r²SCAN gives Pd₈PtBi₂ (space group #71) an interband ε2 (3 eV) of 11 and an interband ε2 (5 eV) of 6.4.

r²SCAN gives YPdCu (space group C2/m) a states at the Fermi level per eV per atom of its element (Y 4d) of 0.70, a states at the Fermi level per eV per atom of its element (Pd 4d) of 0.14 and a states at the Fermi level per eV per atom of its element (Cu 3d) of 0.066.

r²SCAN gives CaPbZn₂F₈ (space group #82) an electrons per atom (filled shells, F 2p) of 5.7 and a band centre from the valence band top (filled shells, F 2p) of -2.90 eV.

HSE predicts that LaMoN₃ (space group #11) has a calculated least direct gap of 2.35 eV and a calculated band gap with spin-orbit coupling of 2.33 eV.

r²SCAN predicts that Sr2Au3P (space group Pmm2) has a permittivity at 633 nm (ε1) of 1.7 and a permittivity at 633 nm (ε2) of 7.2.

r2SCAN+rVV10 gives C10H12Br2O2 (space group P-1) an electrons per atom (filled shells, C 2p) of 2.7, a band centre from the valence band top (filled shells, C 2p) of -5.54 eV, an electrons per atom (filled shells, H 1s) of 0.6, a band centre from the valence band top (filled shells, H 1s) of -5.77 eV, an electrons per atom (filled shells, O 2p) of 4.1 and a band centre from the valence band top (filled shells, O 2p) of -4.98 eV.

r2SCAN+rVV10 gives C₂₆H₃₆Cd₂N₂S₆ (space group #2) a mean Bader basin volume (N) of 7.3 Å³, a mean Bader basin volume (H) of 6.5 Å³, a mean Bader basin volume (Cd) of 19.6 Å³, a mean Bader basin volume (C) of 10.5 Å³ and a mean Bader basin volume (S) of 30.5 Å³.

r2SCAN shifted to the HSE06 gap predicts that CuZnP₂O₇ (space group #2) has a refractive index at 589 nm (at 32° from c) of 1.65, a refractive index at 589 nm (at 51° from b) of 1.77 and a refractive index at 589 nm (at 39° from b) of 1.79.

r²SCAN gives Zr₄ON (space group #15) (remark: metallic, and in good metals electrons carry most of the heat) a bulk over shear modulus of 3.21, a longitudinal sound speed of 5.68 km/s, a transverse sound speed of 2.67 km/s, a mean sound speed of 3.00 km/s, a Debye temperature of 354 K and a minimum lattice thermal conductivity of 0.96 W/(m K).

r2SCAN+rVV10 gives Na₂PbUTe₄ (space group #10) an electron mass (along b) of 2.8 m_e and an electron mass (along [10−1]) of 30 m_e.

r²SCAN gives Ba₅ZnAl₅ (space group #187) a bulk modulus of 27 GPa.

r²SCAN predicts that NaCu₆Se₄ (space group #166) has an absorption of a small sphere in water (400 to 700 nm) of 9.5 μm²/μm³ and an absorption of a small sphere in water (700 to 1350 nm) of 9.5 μm²/μm³.

r²SCAN gives Hf₄C₂SbAs (space group #187) a permittivity at 633 nm (ε1) of -2.1 and a permittivity at 633 nm (ε2) of 17.

r2SCAN+rVV10 predicts that C₈H₄IO₃Re (space group #19) has an electrons per atom (filled shells, Re 5d) of 5.7, a band centre from the valence band top (filled shells, Re 5d) of -2.25 eV, an electrons per atom (filled shells, H 1s) of 0.6, a band centre from the valence band top (filled shells, H 1s) of -6.42 eV, an electrons per atom (filled shells, C 2p) of 2.6 and a band centre from the valence band top (filled shells, C 2p) of -5.02 eV.

r²SCAN gives BaAu8Zn4 (space group I4/mmm) a states at Fermi level with spin-orbit coupling of 0.30 per eV per atom.

r²SCAN predicts that Zr4Mn7Ge6 (space group Im-3m) has a plasma frequency of 2.29 eV, a rms Fermi velocity of 2.41 ×10⁵ m/s, a resistivity times mean free path of 24.6 ×10⁻¹⁶ Ω m² and a spin polarisation of current of 22 %.